compound	symmetry	case	theory	mean radial shift ⟨Δr⟩ of the defect's first neighbours (negative if inward) [angstrom]	largest displacement magnitude among host-lattice atoms [angstrom]
Pb3SnS4	Pm	neutral S vacancy (site 3 of 4), 32-atom cell	rVV10	-0.115	0.265